Task: estimate the r²SCAN result for HfLi2N2 (R-3m, rhombohedral).
Answer: magnetic moment per atom 0.00 Bohr magnetons per atom

Task: estimate the r2SCAN+rVV10 result for AlP (P63mc).
Answer: formation energy per atom -0.73 eV/atom
Experiment gives AlP (F-43m) a formation enthalpy of -39.8 kcal/mol (298 K).

Q: What does r²SCAN give for Ag14Cu3Ba2 (R-3m, rhombohedral)?
A: The magnetic moment per atom is 0.00 Bohr magnetons per atom.

Task: estimate the r²SCAN result for double perovskite RhCuLa2O6.
Answer: magnetic moment per atom 0.20 Bohr magnetons per atom

Task: estimate the r2SCAN+rVV10 result for KSbF5 (P1, triclinic).
Answer: V/N 16.2 Å3/atom

Task: estimate the HSE result for Cs2Ga2O(BO3)2 (P321).
Answer: calculated VBM–CBM gap 5.54 eV

Task: estimate the r2SCAN+rVV10 result for Sm5Sr16K3As2S22 (Cm, monoclinic).
Answer: mass per unit volume 4.01 g/cm³ and E_compound − E_competing phases 24 meV atom⁻¹

Q: What does r²SCAN give for a cesium silver bismuth chloride double perovskite(110) slab (Fm-3m, cubic)?
A: The surface energy is 0.20 J/m².

Q: What does r²SCAN give for AlF3 (Fd-3m)?
A: The self-trapping energy EST of a hole is 1.92 eV and the energy of the self-trapped hole level above the valence band maximum is 4.63 eV.

Q: What does HSE give for β-Ge3N4 (P63/m)?
A: The magnetic moment per atom is 0.00 Bohr magnetons per atom.

Task: estimate the the study of adsorption in HSE06 (starting from r2SCAN's structures) result for the (12-1) surface of LaYV2O6 (P21/m) (slab: large).
Answer: hybrid-DFT (HSE06) adsorption energy for *H -0.11 eV

Task: estimate the GGA-PBEsol result for CuNiY2C2 (I4/mmm, tetragonal).
Answer: mass per unit volume 5.92 g/cm³, E_compound − E_competing phases 167 meV atom⁻¹ and D(EF) 0.68 per eV per atom

Q: What does r²SCAN give for Cr6CsTe8 (P-3, trigonal)?
A: The mass per unit volume is 5.93 g/cm³, the E_compound − E_competing phases is 31 meV atom⁻¹, the energy of cohesion is 3.17 eV/atom and the D(EF) is 0.37 per eV per atom.

Q: What does the study of a defect (r2SCAN, against HSE06's band edges) give for the point defect H_i in AuLa2KO4 (P-3m1, trigonal)?
A: The defect formation energy E_f (EF at midgap, most favorable chemical potentials) is 1.43 eV.

Q: What does r²SCAN give for TaHfYO6 (P21/c, monoclinic)?
A: The magnetic moment per atom is 0.00 Bohr magnetons per atom.

Q: What does r2SCAN, against HSE06's band edges give for the point defect N_O in AlGaCu2O4 (P2/c, monoclinic)?
A: The deepest defect energy level (above the VBM or below the CBM, whichever is closer) is 0.62 eV and the acceptor level position above Ev is 0.62 eV.

Q: What does r2SCAN+rVV10 give for B7O2N5F2 (P21, monoclinic)?
A: The V/N is 10.3 Å3/atom.

Task: estimate the DD-r2SCANH with spin-orbit coupling result for Ba2As7Br (P21/m, monoclinic).
Answer: DD-r2SCANH minimum direct gap minus fundamental gap 0.48 eV

Task: estimate the r²SCAN result for Sc2B3C (Pmma, orthorhombic).
Answer: V/N 9.5 Å3/atom

Q: What does r²SCAN give for Ba2Zr2Al7 (P-3m1)?
A: The mass per unit volume is 3.33 g/cm³, the E_compound − E_competing phases is 113 meV atom⁻¹, the energy of cohesion is 4.04 eV/atom and the D(EF) is 0.52 per eV per atom.

Task: estimate the the study of adsorption in HSE06 (starting from r2SCAN's structures) result for a gallium(III) selenide(10-10) slab (P61, hexagonal) (slab: large).
Answer: ΔE_ads(CO) at the HSE06 level -0.28 eV

Task: estimate the DFT-LDA result for a CdHgPd4Y(171) slab (Cmmm, orthorhombic).
Answer: surface energy 1.39 J/m²

Q: What does r²SCAN give for Sc2Ga4O9 (P-3c1)?
A: The V/N is 10.3 Å3/atom.

Task: estimate the r²SCAN result for NiMgGd2O6 (P21/c, monoclinic).
Answer: K0 174 GPa